First-principles data

amorphous oxide of Ga and Zn in the atomic ratio 1:2, O atom (neighbours Ga at 1.83 Å (which has 4 O), Zn at 1.91 Å (4 O), Zn at 1.95 Å (4 O); 3.77 Å from the defect) at an O vacancy holding one H (charge -1; as H on metal; the missing O was bonded to 4 Zn; nearest metals Zn at 1.8 Å, Zn at 1.8 Å, Zn at 2.0 Å, Zn at 2.2 Å and Ga at 3.1 Å) by r2SCAN meta-GGA (remark: not checked against measurements; a learned potential made the glass; it may ionize in a larger cell; metals trap two of the electrons, and in HSE06 such forms are almost never as stable as charge +1; without the cell's charged background, about 0.2 eV higher per unit of positive charge; with the core hole its sign may differ) → initial-state O 1s binding-energy shift (relative to its element's mean in the defect-free film) -0.76 eV, initial-state O 1s binding-energy shift (relative to the same atom without the defect) -0.49 eV
gaseous AlMe2Cl, name: chlorodimethylaluminium (DMAC) by binary-encounter-Bethe (BEB) theory on G0W0 levels//ωB97X-D3(BJ) (remark: not checked against measurements) → total electron-impact ionization cross section at 12 eV 0.232 Å², total electron-impact ionization cross section at 15 eV 1.77 Å², total electron-impact ionization cross section at 20 eV 5.11 Å², total electron-impact ionization cross section at 30 eV 9.42 Å², total electron-impact ionization cross section at 50 eV 12.5 Å², total electron-impact ionization cross section at 70 eV 13.0 Å²